Calculated properties

Within HSE, a neutral phosphorus vacancy (next to 3 Ga and 1 In) in As3 Ga5 In1 P3 (space group Pmm2, No. 25) (supercell size: 24 atoms) (remark: doubtful) is found to have a net spin moment of the cell of 0.000 μB and a largest spin moment on one atom of 0.000 μB.
Copper-site molybdenum in anti-ReO3 Cu3N (1 out of 24) was studied in GGA-PBEsol (remark: doubtful: the moment doesn't fit the electron count, so bands are partly filled on this k-mesh), where its net spin moment of the cell equals 1.383 μB and its largest spin moment on one atom equals 0.595 μB.